Simulation summary

With r2SCAN+U+rVV10, we obtain for Mn(O2)(OH)2·2H2O in No. 14 a D_calc of 2.59 g/cm³.